DFT results

| crystal | case | functional | remark | migration energy of the Al–vacancy pair on Rh sites along [-101] [eV] | migration energy of the Al–vacancy pair on Rh sites along [1-21] [eV] | E$_{m}$ of the Al interstitial/interstitialcy along [-101] [eV] | E$_{m}$ of the Al interstitial/interstitialcy along [1-21] [eV] |
|---|---|---|---|---|---|---|---|
| Al diffusion along the coincidence interface of Rh(111) with β-Si3N4(0001) | matched at 25:3 surface cells, rotated by 30°, Si3N4 strained by 2% and 2% | DFT-r2SCAN | this method missed its lab check; an idealized interface | 1.89 | 1.89 | 2.17 | 2.17 |